We ran r²SCAN on the ordered Hg0.5Zn0.5Se0.5Te0.5(11-20) surface (P3m1, No. 156) (6.4 Å thin film) and found that its electron affinity is 3.8 eV.
When the ordered In0.2Ga0.8Sb(11-20) surface (R3m, No. 160) (6.6 Å thin film) is calculated with RPBE, the electron affinity is 4.3 eV.
We ran PBE on the α-zinc chloride(110) surface (6.2 Å thin film) and found that its mean distance to the nearest neighbour is 2.204 Å, its distance between the film's outermost nuclei is 5.035 Å and its shortest distance between two atoms is 2.121 Å.
When a neutral H_i center in ordered Sn0.5Si0.5O2 (C2221, No. 20) (24-atom simulation cell) is calculated with HSE06@PBE (remark: doubtful), the calculated widest gap near the Fermi level is 2.233 eV.
We ran PBEsol on an In_Zn center in ZnCd2S2Se (P3m1, No. 156) (site fraction 1/4) (remark: doubtful: it includes the strain energy of another functional's geometry) and found that its substitution energy is 0.7 eV.
When a (10-10) film of RuAl2 (about 15 Å thick ({211} on the underlying cubic axes), with Ge for the outermost Al) is calculated with revPBE, the density of states within about 0.2 eV of the Fermi level is 0.598 states/eV per atom.
We ran LDA (VWN) on the (0001) surface of hcp Ru (P63/mmc) (12.7 Å film) and found that its density of states within about 0.2 eV of the Fermi level is 0.966 states/eV per atom.
When TaMo3N4 (C2/m) is calculated with PBEsol, the volume is 10 Å³ per atom.
When the (010) surface of CdZnSSe (Pmc21) (14.1 Å film) is calculated with PBEsol, the surface energy is 0.4 J/m².
When a sheet of BiSb3SeTe5 (Cm, No. 8) (1-layer slab) is calculated with HSE06@PBE, the calculated smallest direct gap is 1.328 eV.
When the β-AlGaO3(100) surface (C2/m, No. 12) (5.9 Å thin film) is calculated with PBE+D3(BJ), the electron affinity is 3.9 eV.
We ran optB88-vdW on lithium cobalt oxide (P4/mmm, No. 123) and found that its density of states within about 0.4 eV of the Fermi level is 0.705 states/eV per atom, its spin polarisation near the Fermi level is -54.40 % and its largest spin moment on one atom is 1.807 μB.